DFT results

According to harmonic transition-state theory on rev-vdW-DF2, the step in which adsorbed CH₂CHO and adsorbed O react to give adsorbed CHCHO and adsorbed OH on W(110) (remark: this method missed its lab check on barriers) has a log10(k_f/s⁻¹) at 200 °C, per site at unit coverages of -0.4, a log10(k_f/s⁻¹) at 300 °C, per site at unit coverages of 1.9, a log10(k_f/s⁻¹) at 400 °C, per site at unit coverages of 3.6 and a log10 of the reverse rate coefficient in s⁻¹ per surface site at 300 °C, for unit coverages of the reacting species of 8.1.
According to r²SCAN+rVV10, the band of the Ge-H stretch of GeH2 bonded to two Si (the higher in wavenumber of 2 such; one mode per cell) at the reacting site before the step Cl* + H* → HCl(g) (with one atom from each of two neighbouring top atoms that aren't dimerised (SiH-Cl and GeH-H); each site atom also has an outer H) on Si(001)-2×1 with adsorbed H on all spectator sites (supercell cross-section 2.4 nm²) has a harmonic normal-mode frequency of 2153 cm-1, a Morse estimate of the anharmonic vibrational wave number of 2076 cm-1 and a harmonic vibrational frequency upon H-to-D isotopic substitution of 1533 cm-1.
According to transition-state theory on optB88-vdW//r²SCAN+rVV10, the reaction [C5HF6O2]* + MoO2Cl2 → Cl* + [C5HF6O2]MoO2Cl* at a full inhibitor layer of hexafluoroacetylacetone (enol) (bound by Hhfac → C5HO2F6* + ½ H2; 2.8 per nm²) on bare TiN(100) (1.78 nm² cell, gas at 10 Pa) (remark: not checked against measurements; its electronic state is in doubt; other bonds change too; the product can fall back, so it assumes a further step that takes 1 s; with estimated vibrations) has a log₁₀ of the net reaction rate per surface site (s⁻¹) at 250 °C, side reactions ignored of -22.6, a log₁₀ of the net reaction rate per surface site (s⁻¹) at 400 °C, side reactions ignored of -18.5 and a log₁₀ of the net reaction rate per surface site (s⁻¹) at 550 °C, side reactions ignored of -17.6.
According to scalar-relativistic MP2, a two-atom system of uncharged S and Zr in free space (lowest state identified, atoms colliding head-on, vs. initial relative kinetic energy) (remark: not checked against measurements) has a distance of closest approach r_0 at E = 3000 eV of 0.3606 angstrom.